Simulation summary

crystal; symmetry; theory; remark; result
V4SbSe8; F-43m; PBEsol; -; lowest zone-center optical phonon frequency (negative if imaginary) 53.77 cm-1
Ti3Pt2NiSi3; Imm2, No. 44; PBEsol; -; lowest zone-center optical phonon frequency (negative if imaginary) 107.0 cm-1
TaNi4Al5; P4/mmm, No. 123; PBEsol; -; lowest zone-center optical phonon frequency (negative if imaginary) 78.11 cm-1
InAu7Ge2; I4/mmm; MACE-MPA-0 (machine-learned potential); -; lowest zone-center optical phonon frequency (negative if imaginary) 20.87 cm-1
Ti2CoPd; P4/mmm, No. 123; EAM (force field); -; lowest zone-center optical phonon frequency (negative if imaginary) 117.3 cm-1
Ag2Cu4Al; R3m, No. 160; PET-OMat-S (machine-learned potential); -; lowest zone-center optical phonon frequency (negative if imaginary) 39.38 cm-1
LaYPdCu; F-43m, No. 216; PET-OMat-S (machine-learned potential); -; lowest zone-center optical phonon frequency (negative if imaginary) 51.33 cm-1
BaOsF6; R-3; PBEsol; -; lowest zone-center optical phonon frequency (negative if imaginary) 56.31 cm-1
SrHfPt; P4/nmm, No. 129; SevenNet-0 (machine-learned potential); doubtful: it relaxed to a cell whose proportions differ from the given one's by over 8%; lowest zone-center optical phonon frequency (negative if imaginary) 46.11 cm-1
Mg3Y3Zn2Al; P-62m, No. 189; PBEsol; -; lowest zone-center optical phonon frequency (negative if imaginary) 96.09 cm-1
Cd2ZnS2Te; P3m1, No. 156; PET-OMAD-S+D3(BJ) (machine-learned potential); -; lowest zone-center optical phonon frequency (negative if imaginary) 23.24 cm-1
RhCo2; P4/nmm, No. 129; SevenNet-l3i5 (machine-learned potential); -; lowest zone-center optical phonon frequency (negative if imaginary) 109.5 cm-1
RaGa2Br6; R3, No. 146; rVV10; -; lowest zone-center optical phonon frequency (negative if imaginary) 26.26 cm-1
KAgInCl6; C2, No. 5; PBEsol; -; lowest zone-center optical phonon frequency (negative if imaginary) 41.49 cm-1
V5Sn; Cmmm, No. 65; PBEsol; -; lowest zone-center optical phonon frequency (negative if imaginary) 126.2 cm-1
Hf2CrN3; Immm, No. 71; MACE-MPA-0 (machine-learned potential); -; lowest zone-center optical phonon frequency (negative if imaginary) 105.7 cm-1
Li2TlAsI6; R-3, No. 148; PET-MAD-S 1.6 (machine-learned potential); -; lowest zone-center optical phonon frequency (negative if imaginary) 25.09 cm-1
WAlN2; P3m1, No. 156; PBEsol; -; lowest zone-center optical phonon frequency (negative if imaginary) 67.18 cm-1
PdCu2Sn4; R-3m, No. 166; PBEsol; -; lowest zone-center optical phonon frequency (negative if imaginary) 59.25 cm-1
Ru5Co3; P3m1; PBEsol; -; lowest zone-center optical phonon frequency (negative if imaginary) 66.39 cm-1
In2GeSTe2; P3m1, No. 156; r²SCAN; -; lowest zone-center optical phonon frequency (negative if imaginary) 41.33 cm-1
Sr3Ga2O6; I4/mmm; PBEsol; -; "lowest zone-center optical phonon frequency (negative if imaginary) 84.53 cm-1; ε_∞ (isotropic average) 4.211; n_avg (long-wavelength limit, mean over directions) 2.052"
InAl4PSb4; I-4, No. 82; PBEsol; -; lowest zone-center optical phonon frequency (negative if imaginary) 65.87 cm-1
Au5Ag6Cu; Immm, No. 71; EAM (force field); -; lowest zone-center optical phonon frequency (negative if imaginary) 49.28 cm-1